Simulation summary

We ran DFT-HSE06 on CNGS (Ca$_3$Ga$_3$Si$_2$NbO$_{14}$) and found that its calculated band gap is 5.3 eV.
We ran PET-OMAD-S+D3(BJ) (machine-learned potential) on tetragonal Cd2 Mg1 S1 Te2 (space group No. 119) and found that its bulk modulus is 48 GPa.
When tetragonal Al1 In1 N2 (space group No. 115) is calculated with PET-OMAD-S (machine-learned potential), the volume is 13 Å³ per atom.
We ran rev-vdW-DF2 on orthorhombic Ag1 Al3 Sc2 Se8 (space group No. 44) and found that its energy of mixing from Sc5AgSe8 and Al5AgSe8 in the F-43m structure is 12.50 meV/atom.